Calculations on a two-dimensional (2D) nanosheet of ordered Sn0.5Ge0.5Se (Pmc2_1, no. 26) (2L) with rVV10 yield a theoretical band gap of 0.81 eV. Calculations on TiGeO4 (I4_1md, no. 109) with DFT-HSE06 yield a theoretical band gap of 3.01 eV. With DFT-PBEsol, we obtain for CaGeN2(110) surface (I-42d, no. 122) (thickness t = 7.7 Å) a theoretical band gap of 2.00 eV. Calculations on a sheet of WMo2S4Se2 (Cm) (1 layer) with HSE06@PBE yield a theoretical band gap of 2.29 eV. With DFT-HSE06, we obtain for CsRbPdBrCl5 (Imm2) a theoretical band gap of 2.02 eV. With HSE06@PBE, we obtain for the (100) facet of ZrO2 (zirconium oxide) (Pca2_1, no. 29) (thickness t = 8.0 Å) (remark: doubtful: the cells may differ in a second way, such as a distortion that only some of them made, so their differences needn't come from the stated change) a theoretical band gap of 5.59 eV. In experiments on bulk ZrO2 (phase not stated), the band gap is 5.8 eV. With optB88-vdW, we obtain for intermetallic La2Sn (P6_3/mmc, no. 194) a theoretical band gap of 0.00 eV. With rev-vdW-DF2, we obtain for intermetallic TaW(010) surface (P2/m, no. 10) (thickness t = 15.9 Å) a theoretical band gap of 0.00 eV. Calculations on a thin film exposing the (11-20) face of BiSb (bismuth antimonide) (thickness of about 9 Å, with substitution of the outermost Sb by Pb) with DFT-PBE yield a theoretical band gap of 0.00 eV. With DFT-PBEsol, we obtain for a (001) film of Pt (about 10 Å thick, with Rh for the outermost Pt) a theoretical band gap of 0.00 eV. Calculations on the (110) facet of dreyerite (BiVO4) (thickness t = 7.7 Å) with HSEsol yield a theoretical band gap of 3.33 eV. With HSE06@PBE, we obtain for Ga3AlIn2N6 (gallium aluminum indium nitride) (P31m, no. 157) a theoretical band gap of 2.40 eV. Calculations on ordered Ge0.5Si0.5O2(100) surface (P-42_1m, no. 113) (thickness t = 8.5 Å) with PBE0@PBE yield a theoretical band gap of 5.83 eV. With DFT-PBEsol, we obtain for ordered Mg0.75Zn0.25S0.5Se0.5 (Fmm2, no. 42) a theoretical band gap of 2.38 eV. Calculations on KAlTe2 (potassium aluminum telluride) (I4/mcm, no. 140) with HSE06@PBE yield a theoretical band gap of 2.35 eV. Calculations on the (010) surface of Ti4CN3 (C2/m) (4.5 Å film) with DFT (LDA) yield a theoretical band gap of 0.00 eV.